Simulation summary

pyrite-type GeN2, uniaxial [111] strain of -3%, laterally clamped
functional: GW (G0W0 from r²SCAN)
onset of strong absorption (10 per μm): 5.455 eV
reflectance at 589 nm: 17.12 %
refractive index at 589 nm: 2.412
extinction coefficient at 589 nm: 0.000
refractive index at 193 nm: 2.973
extinction coefficient at 193 nm: 0.377

HfZrSi2C4 (space group P3m1)
functional: PBEsol
onset of strong absorption (10 per μm): 0.941 eV
reflectance at 589 nm: 31.68 %
refractive index at 589 nm: 3.408
extinction coefficient at 589 nm: 0.723
refractive index at 193 nm: 2.273
extinction coefficient at 193 nm: 2.461

bismuth selenochloride (space group P21/m)
functional: HSEsol
onset of strong absorption (10 per μm): 2.957 eV
reflectance at 589 nm: 28.60 %
refractive index at 589 nm: 3.299
extinction coefficient at 589 nm: 0.003
refractive index at 193 nm: 0.604
extinction coefficient at 193 nm: 2.151

cadmium oxide (space group P3m1)
functional: HSE06
onset of strong absorption (10 per μm): 1.447 eV
reflectance at 589 nm: 15.32 %
refractive index at 589 nm: 2.077
extinction coefficient at 589 nm: 0.586
refractive index at 193 nm: 1.818
extinction coefficient at 193 nm: 0.597
experiment: CdO (NaCl type, Fm-3m): refractive index = 2.49 (average over various wavelengths)

Ruddlesden-Popper Ba2ZrO4, uniaxially strained by +3% along [001]
functional: LAK
onset of strong absorption (10 per μm): 4.642 eV
reflectance at 589 nm: 12.32 %
refractive index at 589 nm: 2.081
extinction coefficient at 589 nm: 0.000
refractive index at 193 nm: 2.202
extinction coefficient at 193 nm: 0.974

MgZnGa2Al2O8 (space group Imm2)
functional: r2SCAN
onset of strong absorption (10 per μm): 5.354 eV
reflectance at 589 nm: 8.488 %
refractive index at 589 nm: 1.822
extinction coefficient at 589 nm: 0.000
refractive index at 193 nm: 2.041
extinction coefficient at 193 nm: 0.275

Ca4Al2Ge2AsP (space group Pm), at the lattice parameters of Sr4Al2Ge2AsP
functional: HSE06
onset of strong absorption (10 per μm): 1.208 eV
reflectance at 589 nm: 36.69 %
refractive index at 589 nm: 3.742
refractive index at 193 nm: 1.145
extinction coefficient at 193 nm: 1.898

Ta3SBr7 (space group Cm), uniaxially strained by +3% along [010]
functional: HSE06+D3(BJ)
onset of strong absorption (10 per μm): 1.743 eV
reflectance at 589 nm: 14.55 %
refractive index at 589 nm: 2.216
extinction coefficient at 589 nm: 0.175
refractive index at 193 nm: 2.402
extinction coefficient at 193 nm: 0.862

lead tin selenide Pb3SnSe4 (space group I4/mmm)
functional: r2SCAN
onset of strong absorption (10 per μm): 1.358 eV
reflectance at 589 nm: 51.43 %
refractive index at 589 nm: 5.383
extinction coefficient at 589 nm: 1.894
refractive index at 193 nm: 0.843
extinction coefficient at 193 nm: 1.437

Cs2LiRhF6 (space group Fm-3m)
functional: PBEsol
onset of strong absorption (10 per μm): 4.991 eV
reflectance at 589 nm: 8.077 %
refractive index at 589 nm: 1.792
extinction coefficient at 589 nm: 0.044
refractive index at 193 nm: 1.998
extinction coefficient at 193 nm: 1.730

Ni2In-type strontium fluoride (space group P63/mmc)
functional: r²SCAN-L
onset of strong absorption (10 per μm): 7.829 eV
reflectance at 589 nm: 5.094 %
refractive index at 589 nm: 1.583
extinction coefficient at 589 nm: 0.000
refractive index at 193 nm: 1.760
extinction coefficient at 193 nm: 0.002
experiment: SrF2 (Fm-3m): refractive index = 1.459 (at 300 nm)

Ge2TeS3 (space group C2), -0.5% uniaxial strain along [010]
functional: HSEsol
onset of strong absorption (10 per μm): 3.079 eV
reflectance at 589 nm: 21.28 %
refractive index at 589 nm: 2.712
extinction coefficient at 589 nm: 0.000
refractive index at 193 nm: 2.036
extinction coefficient at 193 nm: 1.876

tetragonal yttrium niobate, +2% isotropic strain within the (001) plane
functional: LC-ωPBE
onset of strong absorption (10 per μm): 11.24 eV
reflectance at 589 nm: 7.761 %
refractive index at 589 nm: 1.772
extinction coefficient at 589 nm: 0.000
refractive index at 193 nm: 1.877
extinction coefficient at 193 nm: 0.000

InAl4BAs6 (space group Cm), at the lattice parameters of InAl4BP6
functional: HSE06
onset of strong absorption (10 per μm): 3.508 eV
reflectance at 589 nm: 26.91 %
refractive index at 589 nm: 3.155
extinction coefficient at 589 nm: 0.044
refractive index at 193 nm: 2.187
extinction coefficient at 193 nm: 3.264

wolframite-type nickel molybdate (space group P2/c)
functional: HSE06
onset of strong absorption (10 per μm): 3.735 eV
reflectance at 589 nm: 19.92 %
refractive index at 589 nm: 2.612
extinction coefficient at 589 nm: 0.000
refractive index at 193 nm: 2.093
extinction coefficient at 193 nm: 1.471

lead zirconium sulfide PbZrS3 (space group Pm-3m)
functional: HSE06
onset of strong absorption (10 per μm): 2.209 eV
reflectance at 589 nm: 39.78 %
refractive index at 589 nm: 4.414
extinction coefficient at 589 nm: 0.095
refractive index at 193 nm: 1.375
extinction coefficient at 193 nm: 1.721